Computed values

## ScNi$_4$Li [F$\bar{4}$3m]
r2SCAN results
calculated VBM–CBM gap: 0.00 eV

## Al$_6$C$_3$N$_2$ [R$\bar{3}$m], +1% uniaxial strain along [1-100]
HSE06 results
calculated VBM–CBM gap: 0.26 eV